Crystal & Symmetry & Case & Functional & Remark & Result \\
\hline
A15 Mo3Ge & Pm-3n & Cu substituting for Ge, 1 in 8 & DFT-PBEsol & doubtful & ΔE_sub 0.84 eV \\
IrSbS & Pca21 & (100) surface, 6.0 Å film & DFT-HSE06 & - & computed energy band gap 0.88 eV \\
Ti4CuAl3 & R3m, rhombohedral & - & PET-OMAD-S (machine-learned potential) & - & volume per atom 15.6 Å^3/atom \\
YPt3Ni2 & P6/mmm, hexagonal & neutral vacant Ni site, 36-atom simulation cell, with respect to the elemental phases & DFT-HSE06 & doubtful: it includes the strain energy of another functional's geometry & formation enthalpy 0.70 eV \\
Cs2LiCrBr6(10-10) surface & P-3m1, trigonal & film thickness 6.4 Å & DFT-HSE06 & - & net magnetization 0.30 μB/atom \\
Zr4N5 & - & (100) film, about 11 Å thick, with C for the outermost N & DFT-r2SCAN & - & DOS within ~0.2 eV of EF 0.142 states/eV per atom \\
ZnPSeS2 & C2/m & sheet, 1 layer & r2SCAN+D3(BJ) & - & cleaving energy 0.29 J m⁻² \\
Zr2TiO6(101) surface & P42/mnm, tetragonal & film thickness 8.5 Å & DFT-HSE06 & - & conduction band minimum below the vacuum level 3.26 eV \\